## the gas-phase ion-pair formation e⁻ + MoH2F3 → MoHF3⁺ + H⁻ + e⁻
CCSD(T)//ωB97X-D3(BJ) results
remark: not checked against measurements
thermochemical threshold energy at 0 K: 10.59 eV

## F2 adsorbed at the bare (-111) face of monoclinic ZrO2, coverage 0.75 per nm², reacted: split into 2 × F (on Zr), 1 F-F bond opened
RPBE-D3//r2SCAN+rVV10 results
remark: not checked against measurements
reactive adsorption energy from the gas (negative if exothermic): -3.55 eV

## w-AlN with 6.25% Zr and 2.08% compensating vacancies on the cation sublattice, film orientation (0001), -3% biaxial strain, Al44Zr3N48 simulation cell, one quasi-random structure
DFT (PBEsol) results
remark: the same calculation in r2SCAN+rVV10 missed its lab check
electromechanical coupling kt²: 10.6 %

## SiH transfer from adsorbed cyclo[CH(SiH)CHCHCHCH] to the Si-terminated IrSi(011) surface (indexed with b < a < c) to leave adsorbed Cp
rev-vdW-DF2 results
remark: the saddle has no imaginary mode on a rigid slab
Si-C distance in the transition state (breaking bond): 2.18 Å
net Bader charge on the adsorbate in the transition state: -0.27 e
zero-point correction to the forward barrier: -0.04 eV

## V (space group Im-3m), glide by [001] on the (100) slip plane
PBEsol on r2SCAN geometries results
remark: not checked against measurements
unstable stacking fault energy (relaxed only along the normal): 2182 mJ/m²

## CH3CHCH2 adsorbed on the Mo (321) facet
r2SCAN+rVV10//rev-vdW-DF2 results
remark: the same calculation in rev-vdW-DF2 missed its lab check on binding energies
harmonic free energy of adsorption at 10 Pa (200 °C): -0.79 eV
harmonic free energy of adsorption at 10 Pa (300 °C): -0.52 eV
harmonic free energy of adsorption at 10 Pa (400 °C): -0.26 eV

## amorphous In-Ga-Zn oxide (In:Ga:Zn = 1:3:2), O atom (bonded to 2 In, 1 Ga and 1 Zn at 1.85 to 2.41 Å), defect-free, quenched sample 5
LAK on r2SCAN geometries results
remark: such values missed their lab check; a learned potential made the glass
quadrupole coupling C_Q of ¹⁷O: 2.47 MHz

## bare Cu(111), I atom (bonded to 4 F, and to Cu of the surface) of intact adsorbed IF5, coverage 1.14 per nm²
r2SCAN+rVV10 results
remark: partly dissociated, with a bond stretched by over 18%
shortest bond length I-F: 2.01 Å
longest bond length I-F: 2.14 Å
bond length I-Cu (to the surface): 2.46 Å
height above the adsorbate-free surface's top heavy atom: 2.3 Å

## gas-phase reaction InMe2Et → InHMe2 + C2H4
transition-state theory on r2SCAN-D4//PBE0-D3(BJ) results
remark: not checked against measurements
log10 of the high-pressure rate constant in s⁻¹ (200 °C): -3.4
log10 of the high-pressure rate constant in s⁻¹ (300 °C): -0.7
log10 of the high-pressure rate constant in s⁻¹ (400 °C): 1.3

## wurtzite GaN with Sc on 25% of the cation sites, (0001) film at +1% biaxial strain, one quasi-random Ga36Sc12N48 cell, uniform polarization reversal through the layered hexagonal structure
DFT-LDA results
spontaneous polarization (half the charge switched along c): 118.5 μC/cm²

## Ru(C6H6)(chd) adsorbed on Ru(0001), chd: 1,3-cyclohexadiene
r2SCAN+rVV10//rev-vdW-DF2 results
remark: the same calculation in rev-vdW-DF2 missed its lab check on binding energies
harmonic free energy of adsorption at 10 Pa (200 °C): -0.84 eV
harmonic free energy of adsorption at 10 Pa (300 °C): -0.57 eV
harmonic free energy of adsorption at 10 Pa (400 °C): -0.30 eV

## melt-quenched amorphous InGaZnO4 (quench rate 270 K/ps), Zn atom (bonded to 4 O; 3.79 Å from the defect) at interstitial H (charge -1; as a hydroxyl; nearest metals Ga at 2.6 Å, Zn at 2.6 Å, Ga at 2.7 Å, Zn at 2.7 Å and In at 3.0 Å)
LAK on r2SCAN geometries results
remark: such values missed their lab check; a learned potential made the glass; it may ionize in a larger cell; metals trap two of the electrons, and in HSE06 such forms are almost never as stable as charge +1; includes a lasting rearrangement of the glass
quadrupole coupling C_Q of ⁶⁷Zn: 30.4 MHz

## surface reaction cyclo[CH2CH2CH2CHCHCH](ads) → chd(ads) + H(ads) on W(110), chd: 1,3-cyclohexadiene
RPBE//rev-vdW-DF2 results
activation barrier from the adsorbed reactant: 0.40 eV

## amorphous In-Ga mixed oxide with a molar In-to-Ga ratio of 1:2, Ga atom (bonded to 5 O; to 4 O without the defect; 2.64 Å from the defect) at interstitial H (charge -1; as a hydroxyl; nearest metals Ga at 2.5 Å, In at 2.6 Å, Ga at 2.6 Å, In at 2.8 Å and Ga at 2.9 Å)
HSE06 on r2SCAN geometries results
remark: such values missed their lab check; a learned potential made the glass; metals trap two of the electrons, and in HSE06 such forms are almost never as stable as charge +1; includes a lasting rearrangement of the glass; the sign means little, as η is near 1
quadrupole coupling C_Q of ⁷¹Ga: -26.6 MHz

## cluster of 3 Al atoms on Al(111), unreacted with the surface
r2SCAN+rVV10 results
remark: this method missed its lab check
energy of the heaped or upright form less the flat-lying form: 1.22 eV

## gaseous GeMe3(OPh)⁺, doublet, cation of: trimethyl(phenoxy)germane
ωB97X-D3(BJ) results
zero-point energy: 5.603 eV

## a-Si3N4 with 4.3 NH2/nm² and 4.3 NH/nm², reaction N-H* + BCl3 → N-BCl2* + HCl, surface cell area 1.16 nm²
optB88-vdW//r2SCAN+rVV10 results
remark: r2SCAN+rVV10 missed its lab check on barriers; includes a surface proton's move; its edge-sharing tetrahedra may be unusually reactive; one patch of a glass that a learned potential made; the slab has a lower form
activation barrier (from the adsorbed state): 0.58 eV

## the second transition state in the aqueous cleavage of the Si-N bond of Si(NH2)2F-N(SiH3)2 (a cluster model of silicon nitride) by water, 3 further explicit waters, in pure water, associative path; at this point: 3 H transfers
B3LYP-D4/C-PCM results
Si-N distance (bond to the leaving group): 1.772 Å
magnitude of the imaginary frequency: 419 cm-1

## HfH2⁻ formation by electron attachment to gas-phase Hf(O)H2 with loss of a neutral oxygen atom
CCSD(T)//ωB97X-D3(BJ) results
remark: not checked against measurements
thermochemical threshold energy at 0 K: 7.24 eV

## β-MoGe2 (space group I4/mmm), r2SCAN structure
r2SCAN + SOC results
mean Fermi velocity: 5.38 ×10⁵ m/s

## an intermediate of the gas-phase oxidative addition MoCl4 + N2H4 → Mo(NH2)2Cl4, triplet, with both the old and the new bonds
PW6B95-D3(BJ)//ωB97X-D3(BJ) results
remark: not checked against measurements
enthalpy at 298 K relative to the separated reactants: -102.4 kJ/mol

## 5-layer stack of MoS2 in AbA CaC AcA BaB AbA stacking, site order: bottom to top, uppercase = anion
optB86b-vdW results
remark: not checked against measurements
mean electrostatic potential at layer 2's atoms minus layer 1's (from the bottom): 65.0 mV
mean electrostatic potential at layer 3's atoms minus layer 2's (from the bottom): 1.3 mV
mean electrostatic potential at layer 4's atoms minus layer 3's (from the bottom): 57.8 mV
mean electrostatic potential at layer 5's atoms minus layer 4's (from the bottom): -7.8 mV

## amorphous In-Ga-Zn oxide (In:Ga:Zn = 2:1:2), O atom (neighbours In at 2.05 Å (which has 5 O), In at 2.08 Å (5 O), In at 2.15 Å (6 O)), defect-free, quenched sample 3, 1 eV broadening, energy scale calibrated to ZnO's measured peak
LAK with a full core hole on r2SCAN geometries results
remark: not checked against measurements; a learned potential made the glass
peak cross-section of the O K-edge absorption (1st of 3 peaks): 0.77 Mb
peak cross-section of the O K-edge absorption (2nd of 3 peaks): 0.80 Mb
peak cross-section of the O K-edge absorption (3rd of 3 peaks): 0.49 Mb

## LaErO3 (space group Pnma)
HSE06 on r2SCAN+rVV10 geometries results
remark: 4f levels left out
calculated band gap: 6.45 eV